At the r2SCAN+rVV10 level, the band of the symmetric C-H stretch of CH3 bonded to N (2 modes per cell) at the reacting site before the step O-H* + O-SiMe2(NMe2)* → (O)2SiMe2* + HNMe2 (earlier: SiMe2(NMe2)2 binds at O-H and loses NMe2 as HNMe2) on amorphous InGaZnO4 with 6.9 OH/nm² (in-plane cell area of 1.2 nm²) (remark: one small patch, and a learned potential made the glass) shows an average length of the bonds undergoing the stretching vibration of 1.098 Å and an interatomic force constant along the bond axis, from the Cartesian Hessian of 28.3 eV/Å². At the transition-state theory with Eckart tunneling on CCSD(T)//ωB97X-D3(BJ) level, the gas-phase proton-transfer reaction InH(CH3)2 + H2 → InH2(CH3) + CH4 (remark: the same calculation in ωB97M-V missed its lab check on rates; its basis overbinds saddles with such heavy atoms, so the barrier is probably too low) shows a log10 of the bimolecular rate constant in cm³/(molecule·s) at 100 °C (high-pressure limit) of -31.5, a log10 of the bimolecular rate constant in cm³/(molecule·s) at 200 °C (high-pressure limit) of -27.6, a log10 of the bimolecular rate constant in cm³/(molecule·s) at 300 °C (high-pressure limit) of -24.9 and a log10 of the bimolecular rate constant in cm³/(molecule·s) at 400 °C (high-pressure limit) of -23.0.